Computed values

1. Cl-covered Si(110), reaction SiH2(g) + Cl* → SiH2Cl* (insertion in a surface bond) at a surface Si atom, 1.25 nm² cell: transition-state theory on r2SCAN+rVV10 (remark: not checked against measurements; a structure isn't fully relaxed; includes the strain of a crowded layer) log10 of the rate in s⁻¹ per unoccupied site for gas-phase reactant at 1 Torr crossing the barrier at 400 °C 1.4, log10 of the rate in s⁻¹ per unoccupied site for gas-phase reactant at 1 Torr crossing the barrier at 600 °C 1.6, log10 of the rate in s⁻¹ per unoccupied site for gas-phase reactant at 1 Torr crossing the barrier at 800 °C 1.7, log10 of the rate in s⁻¹ per unoccupied site for gas-phase reactant at 1 Torr crossing the barrier at 1000 °C 1.8
2. hydroxylated (101) surface of α-cristobalite SiO2, 4.9 OH nm⁻², all single silanols, reaction O-MoCl4* + HCOOH → O-MoCl3(O2CH)* + HCl (co-reactant's ligand exchange; following O-H* + MoCl5 → O-MoCl4* + HCl; the grafted Mo is bonded to one O of the surface), periodic surface cell, 1.63 nm²: transition-state theory on rev-vdW-DF2//r2SCAN+rVV10 (remark: r2SCAN+rVV10 missed its lab check on barriers; a lower path may exist) log10 of the rate in s⁻¹ per unoccupied site for gas-phase reactant at 1 Torr crossing the barrier at 100 °C 0.9, log10 of the rate in s⁻¹ per unoccupied site for gas-phase reactant at 1 Torr crossing the barrier at 200 °C 1.0, log10 of the rate in s⁻¹ per unoccupied site for gas-phase reactant at 1 Torr crossing the barrier at 300 °C 1.0, log10 of the rate in s⁻¹ per unoccupied site for gas-phase reactant at 1 Torr crossing the barrier at 400 °C 1.1, log k (base 10, s⁻¹) referenced to the adsorbed state, T = 100 °C 3.6, log k (base 10, s⁻¹) referenced to the adsorbed state, T = 200 °C 5.7